[LDA (VWN)] MoRuAl₄ [Cmmm]: theoretical electronic band gap = 0.00 eV
[r2SCAN meta-GGA] Sr3MgIn2 [P2/m]: unit cell dimension a = 5.776 Å, length of lattice vector b = 4.097 Å, unit-cell parameter c = 9.158 Å, volumetric mass density = 4.170 g cm⁻³, average nearest-neighbor distance = 3.497 Å, average distance d_avg from Mg to the 14 nearest atoms = 3.779 Å
[MS1] InSb-IV [Cmcm], (110) facet, 13.0 Å film (remark: doubtful): mean density of states in a window of roughly ±0.2 eV centred on E_F = 0.486 states/eV per atom
[r2SCAN meta-GGA] LaYCu₂O₂Te₂ [P4mm]: unit cell dimension a = 4.079 Å, unit-cell parameter c = 9.399 Å
[GGA-PBEsol] delta-TiCu: C33 = 204.1 GPa, C44 = 90.08 GPa, ν_H = 0.388; vs measured: TiCu (amorphous): Poisson's ratio = 0.36 (293 K)
[GGA-PBEsol] B₄PAs₂Sb [R3m]: directionally averaged hole effective mass (harmonic mean) = 0.283 m_0, Voigt–Reuss–Hill shear modulus = 118.5 GPa, Hill Young's modulus E_H = 274.9 GPa, C11 = 301.3 GPa, C12 = 55.07 GPa
[PET-OMat-S (machine-learned potential)] NiCo [P2/m]: E_form = 0.00 eV/atom
[EAM (force field)] Ta₅Pt [Cmmm]: minimum optical phonon frequency ω_min at the Γ point (imaginary modes negative) = 56.93 1/cm
[vdW-DF] LiCaSb [Pnma], Mg substituting for Li, 1 in 8 (remark: doubtful: it includes the strain energy of another functional's geometry): ΔE_sub = 1.27 eV
[DFT-LDA] Ni₃Au₂In₂ [R3̄m], (0001) facet, 13.3 Å film: work function Φ = 4.91 eV
[r2SCAN+rVV10] IrCo [Pnma], (001) surface, 10.3 Å film: theoretical electronic band gap = 0.00 eV
[GGA-PBEsol] Ta4FeZn [P4/mcc] (remark: without LO-TO splitting): highest phonon wavenumber at q = 0 (without LO–TO splitting) = 323 1/cm
[BEEF-vdW] Ta₂SnSe₄ [Cm], neutral antisite tantalum on the selenium sublattice (TaSe) (3-fold site), 35-atom cell, from the pure elements (remark: doubtful: it includes the strain energy of another functional's geometry): E_f = 3.59 eV
[PET-MAD-S 1.6 (machine-learned potential)] MgIn2Ga2 [P4/mbm]: bulk modulus B_0 = 45 GPa
[SOGGA] AlSb [P42/mnm], (001) surface, 10.9 Å film: electron affinity = 4.11 eV; vs measured: AlSb (F-43m): electron affinity = 3.64 eV
[DFT-LDA] In₅GaP₆ [C2], (100) facet, 6.2 Å film: ionization potential (IP) = 5.35 eV
[SCAN+rVV10] 1T-PdSe₂, platinum atom occupying a palladium lattice site (PtPd), 1 in 9: mean density of states in a window of roughly ±0.4 eV centred on E_F = 0.336 states/eV per atom
[r2SCAN meta-GGA] Al₂B₂P₃Sb [R3m], (112̄0) facet, 7.3 Å film: surface energy σ = 0.85 J/m^2
[HSE06 hybrid DFT] GaFe3N4 [P-43m] (remark: doubtful: it includes the strain energy of another functional's geometry): enthalpy of mixing ΔH_mix from the F4̄3m end members GaN and FeN = 185.4 meV per atom
[r2SCAN meta-GGA] In₃Au₂Sb₃P₂ [C2/m]: mean density of states in a window of roughly ±0.4 eV centred on E_F = 0.448 states/eV per atom
[mBEEF] NbMo₂Se₂Te₄ [P3m1]: mean density of states in a window of roughly ±0.4 eV centred on E_F = 0.519 states/eV per atom
[HISS] Ca₃CuN₂O [P4/mmm], (110) facet, 7.4 Å film: work function Φ = 3.53 eV
[MACE-MPA-0 (machine-learned potential)] Ta₅V₅Si₆ [Amm2], neutral nitrogen at an interstitial site (Nᵢ), 32-atom cell, from the pure elements: E_f = -2.74 eV
[HSE06+D3(BJ)] TaWS2Se2 [Cm], sheet, 1 layer (remark: doubtful): work function Φ = 5.92 eV